Q: What does DFT-PBEsol give for InGa4As2Sb3 [R3m]?
A: The volume per atom is 27.3 Å³/atom.

Task: estimate the PET-OMat-S (machine-learned potential) result for Cs3RbAuI2Cl [Pm].
Answer: volume per atom 52.1 Å³/atom